{"compound": "FeSi-type RhSn", "method": "HSE06", "electronic density of states near the Fermi level (within about 0.2 eV) [states/eV per atom]": 0.185}
{"compound": "BaAg4Sb2", "space_group": "R-3m", "method": "HSE06", "electronic density of states near the Fermi level (within about 0.2 eV) [states/eV per atom]": 0.102, "modulus of rigidity (Hill average) [GPa]": 17.35, "E_VRH [GPa]": 46.83, "elastic tensor component C11 [GPa]": 106.4, "elastic tensor component C12 [GPa]": 43.57, "elastic tensor component C13 [GPa]": 24.10}
{"compound": "I3BrCl4", "space_group": "Pm", "method": "HSE06+D3(BJ)", "remark": "doubtful", "me* [m0]": 1.59}
{"compound": "AlInWO6", "space_group": "P312", "method": "r2SCAN+D3(BJ)", "theoretical minimum vertical band gap [eV]": 2.962}